Computed values

The (010) surface of Cu2CdSiS3Se in Cm (15.5 Å film) was studied in r2SCAN+D3(BJ)-ATM, where its calculated band gap equals 1.55 eV.

A thin film exposing the (001) face of FeCo6Ni2 (thickness ≈ 10 Å, indices referred to the ordered cell) was studied in LDA, where its calculated band gap equals 0.00 eV.

Within HSE, a (110) film of Ba2AuSb (about 12 Å thick (on the ordered crystal's own axes), with As for the outermost Sb) is found to have a calculated band gap of 0.82 eV.

Within HSE, the (1 1 0) surface of NbCu2 in No. 139 (film thickness 9.6 Å) is found to have a calculated band gap of 0.00 eV.